First-principles data

compound  space group  system  method  remark  work function [eV]
Cu2Si (10-10)  P-62m, hexagonal  15.9 Å film  r2SCAN meta-GGA  -  4.75
Ti3IrO (110)  Cmcm, orthorhombic  8.6 Å film  r2SCAN+rVV10  doubtful: the cells may differ in a second way, such as a distortion that only some of them made, so their differences needn't come from the stated change  3.21
TiCuGeSi  P4/nmm  (100) surface, 10.8 Å film  HSE06 hybrid DFT  -  4.61
TiRuSi (100)  Pnma, orthorhombic  9.0 Å film  DFT (PBEsol)  -  4.76
Nb2WTiO8 (010)  Cmmm, orthorhombic  3.4 Å film  r2SCAN meta-GGA  -  5.41
ScCuIn  P-62m  (10-10) surface, 6.3 Å film  vdW-DF2  -  4.08
VRh2Pt (100)  Ama2, orthorhombic  8.6 Å film  r2SCAN+SOC  -  5.24
TaVWSi6 (010)  Fmm2, orthorhombic  15.8 Å film  SCAN+rVV10  -  4.37
Ta2MoN3  P-6m2  (11-20) surface, 8.7 Å film  HISS  -  4.71
Ca2Au6Sb  -  (10-10) film, about 11 Å thick (on the ordered crystal's own axes), with Pt for the outermost Au  HSE06 hybrid DFT  -  4.03
ZrAuGa  -  (110) film, about 13 Å thick  DFT (PBEsol)  -  4.01
W4Rh5Zn (110)  P4/mmm, tetragonal  5.8 Å film  r2SCAN meta-GGA  -  4.68